DFT results

Task: estimate the WC result for tetragonal Ga<sub>4</sub>PAs<sub>2</sub>Sb (space group I-4).
Answer: volume per atom 23.7 Å³/atom

Q: What does WC give for LiN3 (space group R-3m)?
A: The volume per atom is 11.0 Å³/atom.

Task: estimate the HSE06 result for Ti2HfN3 (space group Immm).
Answer: volume per atom 10.2 Å³/atom

Q: What does LDA give for triclinic Nb<sub>2</sub>N<sub>2</sub>SO (space group P-1)?
A: The volume per atom is 11.8 Å³/atom.

Task: estimate the r²SCAN result for Na4Br3I (space group I-42m).
Answer: volume per atom 37.1 Å³/atom

Q: What does HSE06 give for tetragonal ordered Sc<sub>0.875</sub>In<sub>0.125</sub>N (space group P4/mmm)?
A: The volume per atom is 11.5 Å³/atom.

Q: What does MS1 give for orthorhombic Ba<sub>2</sub>S<sub>3</sub> (space group Cmc2<sub>1</sub>)?
A: The volume per atom is 30.6 Å³/atom.

Q: What does SevenNet-0+D3(BJ) (machine-learned potential) give for hexagonal GaBNAs (space group P-6m2) (at 2 GPa) (remark: doubtful: it relaxed to a cell whose proportions differ from the given one's by over 8%)?
A: The volume per atom is 14.3 Å³/atom.